{"compound": "bare Ru(0001)", "system": "reaction Hf(NMe2)4 → C8H23HfN4* + H* (by C-H scission; Hf(NMe2)4 = tetrakis(dimethylamido)hafnium) at a full inhibitor layer of butylsilane (bound by SiH3(nBu) → SiC4H10* + H2; 6.3 per nm²), less one molecule per cell,, 1.57 nm² cell, gas at 10 Pa", "method": "transition-state theory on optB88-vdW//r²SCAN+rVV10", "remark": "not checked against measurements; a surface atom is drawn up, over an unknown barrier; from a constrained structure, not a true saddle; the final products' energy is unknown; the reference layer relaxed to a lower form; with estimated vibrations", "common logarithm of the net per-site reaction rate in s⁻¹ at 150 °C, competition from other reactions ignored": -64.0, "common logarithm of the net per-site reaction rate in s⁻¹ at 250 °C, competition from other reactions ignored": -53.0, "common logarithm of the net per-site reaction rate in s⁻¹ at 350 °C, competition from other reactions ignored": -45.6}
{"compound": "bare tungsten(110)", "system": "reaction SiH3(NSi2H6) → SiH2(NSi2H6)* + H* at a full inhibitor layer of aniline (bound by aniline → C6H6N* + ½ H2; 2.7 per nm²), 1.48 nm² periodic slab, gas held at 10 Pa", "method": "transition-state theory on r²SCAN+rVV10", "remark": "not checked against measurements; from a constrained structure, not a true saddle; the inhibitors move aside, over an unknown barrier; the rate leaves out the wait in a deeper state, so may be far too fast; the top may be a constrained point on the way into the layer; with estimated vibrations", "common logarithm of the net per-site reaction rate in s⁻¹ at 150 °C, competition from other reactions ignored": 2.7, "common logarithm of the net per-site reaction rate in s⁻¹ at 250 °C, competition from other reactions ignored": 2.2, "common logarithm of the net per-site reaction rate in s⁻¹ at 350 °C, competition from other reactions ignored": 1.9}
{"compound": "Cl-terminated monoclinic HfO2(-111) (2.3 terminal and 6.9 bridging Cl nm⁻²)", "system": "(cyclopentadienyl)tris(dimethylamido)hafnium adsorbed, 1.31 nm² of surface per supercell", "method": "rev-vdW-DF2//r²SCAN+rVV10", "remark": "not checked against measurements; includes the strain of a crowded layer", "molecular adsorption energy (negative if bound) [eV]": -0.66}
{"compound": "clean TiN(100) surface", "system": "Mo(CO)6 adsorbed on a full inhibitor layer of iodoethane (bound by EtI → C2H5* + I*; 1.7 per nm²), less one molecule per cell,, 1.78 nm² of surface per supercell", "method": "r²SCAN+rVV10", "remark": "its electronic state is in doubt", "shortest O–Ti distance between the molecule and the surface (O in the molecule, Ti in the surface) [angstrom]": 2.09, "shortest C–Ti distance between the molecule and the surface (C in the molecule, Ti in the surface) [angstrom]": 2.15, "precursor Mo height above the top non-hydrogen atom of the undisturbed layer [angstrom]": 0.7, "Bader charge of the adsorbate [e]": -1.13}